DFT results

wurtzite carborundum (initialized in the wurtzite phase) was studied in GW (G0W0@r2SCAN), where its calculated minimum direct band gap equals 5.226 eV. As measured, SiC (3C, F-43m) has a smallest direct gap of 5.8 eV (X5v-X1c critical point transition, assigned with band calculation, reflectivity).
Within GGA-PBEsol, CdGa₂Ni₆ (space group C2/m, monoclinic) is found to have a volume per atom of 12.0 A^3/atom.
Mg2Pb3Se4Te (space group Imm2) was studied in LDA, where its electron effective mass m* equals 0.66 m_0.
Within GGA-PBEsol, Pt₂Pu (space group Fd3̄m, cubic) is found to have a lowest optical-branch frequency at the BZ center (negative for an imaginary mode) of 53.39 1/cm.
Within TASK, Ga₃B₃As₄P₂ (space group P3m1, trigonal) is found to have an electron effective mass m* of 0.24 m_0.
Zn₂CaAs₂ (space group P4/nmm, tetragonal) (keeping the CaCu₂As₂ lattice) was studied in r²SCAN, where its mean nearest-neighbour distance equals 2.574 angstrom and its average distance from the Zn site to the atoms in its nearest-neighbour shell equals 2.474 angstrom.
Ti₅C₄ (space group I4/m, tetragonal) (keeping the Ti₅N₄ lattice) was studied in LDA, where its electronic DOS in a window of about ±0.2 eV centered on the Fermi energy equals 0.277 states/eV per atom.
Ga₄CoIrSc₂ (space group Amm2, orthorhombic) (biaxial ε∥ = +1%, (001) plane) was studied in r²SCAN, where its electronic DOS in a window of about ±0.2 eV centered on the Fermi energy equals 0.619 states/eV per atom, its energy difference ΔE with respect to the unstrained lattice equals 2.010 meV per atom and its mean biaxial stress (tension positive) equals 2.225 GPa.
YPd (space group Pm-3m) was studied in r²SCAN, where its shear modulus (VRH average) equals 34.07 GPa, its Young's modulus (Voigt–Reuss–Hill average) equals 91.49 GPa, its Poisson's ratio νH in the Hill approximation equals 0.343, its polycrystalline longitudinal elastic wave velocity vl equals 4.339 km/s, its transverse acoustic velocity vT in polycrystalline form equals 2.122 km/s and its ΘD (elastic) equals 255.5 K.
Within SevenNet-0 (machine-learned potential), SrGeCl₆ (space group Fm3̄m, cubic) is found to have a shear modulus (VRH average) of 9.64 GPa, a Young's modulus (Voigt–Reuss–Hill average) of 24.86 GPa, a single-crystal elastic constant C11 of 59.48 GPa, a single-crystal elastic constant C12 of -0.22 GPa, a single-crystal elastic constant C44 of 3.42 GPa and a Poisson's ratio νH in the Hill approximation of 0.289.
Within r²SCAN, Ca2ZnSn (space group Fm-3m) is found to have a formation energy of -0.54 eV/atom.
Within vdW-DF-cx, AlCo₄W (space group F4̄3m, cubic) is found to have a formation energy of -0.09 eV/atom.